formula; symmetry; functional; heat of formation [eV/atom]
HfLu2CaO6; P-1; r2SCAN; -3.65
W16O43Cl10; P2; r2SCAN; -2.09
Mn3Sn; P63/mmc; PBE; 0.13
GaCd3Sb3; C2221; r²SCAN+rVV10; -0.02
TlMn3AlO8; R3m; r²SCAN+rVV10; -2.15
ZnGeN2 (zinc germanium dinitride); Pmc21; HSE06; -0.23
NiMgGe; Pnma; r2SCAN; -0.36
D03-ordered CoFe3; -; PBE; -0.04
IrK4O5; P-1; r2SCAN; -1.38
AgCsTe; Cmcm; r²SCAN+rVV10; -0.69
Rh3Fe; Pm-3m; PBE; -0.06
Cr3MgCs4Br12; Im-3; r2SCAN; -1.55
Cs2SeCl6 (cesium hexachloroselenate(IV)); Fm-3m; r²SCAN+rVV10; -1.45
Rb2O7Cl; Amm2; r2SCAN; -0.69
PbNdSb3; Aem2; r²SCAN+rVV10; -0.56
Na2IrSi3; P63/mmc; PBE; -0.24